A (110) slab of Pd2AgGa (thickness ~8 Å, Cu replacing the outermost Ag atoms) was studied in r²SCAN (remark: doubtful), where its mean density of states in a window of roughly ±0.2 eV centred on E_F equals 0.323 states/eV per atom.

the Rh3Cu7 (100) surface (C2/m, #12) (12.9 Å slab) was studied in HSE (remark: doubtful), where its mean density of states in a window of roughly ±0.2 eV centred on E_F equals 0.602 states/eV per atom.

Within HSE, the HgSbAs (11-20) surface (R3m, #160) (3.9 Å slab) is found to have a mean density of states in a window of roughly ±0.2 eV centred on E_F of 0.234 states/eV per atom.

CrMn2Ni (P4/mmm) was studied in r²SCAN (remark: doubtful), where its mean density of states in a window of roughly ±0.2 eV centred on E_F equals 0.679 states/eV per atom, its average Fermi velocity equals 2.848 10⁵ m/s, its spin polarisation of the electronic states near the Fermi level equals -3.35 % and its maximum local spin moment equals 3.293 μB.

Heusler ScAu2Al was studied in r²SCAN+D3(BJ), where its mean density of states in a window of roughly ±0.2 eV centred on E_F equals 0.421 states/eV per atom and its average Fermi velocity equals 7.379 10⁵ m/s.

Sc4Zr5 (I4/mmm) was studied in WC, where its mean density of states in a window of roughly ±0.2 eV centred on E_F equals 1.417 states/eV per atom.

the In3Ga2Te3Se2 (100) surface (I4/mmm, #139) (8.3 Å slab) was studied in optPBE-vdW, where its mean density of states in a window of roughly ±0.2 eV centred on E_F equals 0.143 states/eV per atom.

the Ta3Mo (100) surface (Pmma, #51) (4.6 Å slab) was studied in r²SCAN, where its mean density of states in a window of roughly ±0.2 eV centred on E_F equals 1.205 states/eV per atom.

the Ti3MoAl2 (10-10) surface (P-3m1, #164) (11.6 Å slab) was studied in r²SCAN, where its mean density of states in a window of roughly ±0.2 eV centred on E_F equals 0.650 states/eV per atom.

the IrAg2Zn8 (001) surface (Immm, #71) (17.0 Å slab) was studied in GGA-PBEsol, where its mean density of states in a window of roughly ±0.2 eV centred on E_F equals 0.319 states/eV per atom.

ZrAuCu (P-6m2, #187) was studied in HISS, where its mean density of states in a window of roughly ±0.2 eV centred on E_F equals 0.476 states/eV per atom and its average Fermi velocity equals 5.176 10⁵ m/s.

The (110) surface of Zr4AuIn3 (P4/mmm) (11.0 Å film) was studied in r²SCAN, where its mean density of states in a window of roughly ±0.2 eV centred on E_F equals 0.882 states/eV per atom.